Compound  Space group  Case  experiment  Theory  Remark  Result
ordered In0.5Al0.5As  P3m1, trigonal  -  -  HSE06  -  calculated smallest direct gap 1.373 eV
Sn2BiSbSe5  Cmc21, orthorhombic  -  -  HSE06  doubtful: the gap is so narrow that the bands may be crossed or inverted  calculated smallest direct gap 0.450 eV
ilmenite-type LiNbO3  -  +2.25% uniaxial strain along [1-100], other dimensions held  unstrained LiNbO3 (R3c): smallest direct gap = 4.3 eV (single crystal, 298 K, direct transition)  QSGW  -  calculated smallest direct gap 6.907 eV
chalcopyrite AgGaS2  I-42d  +1.2% biaxial strain in the (100) plane  unstrained AgGaS2 (chalcopyrite, I-42d): band gap = 2.75 eV  HSE06  -  calculated smallest direct gap 2.242 eV; hole mass (harmonic mean over directions) 0.555 m_e; median energy of the optical transitions 6.948 eV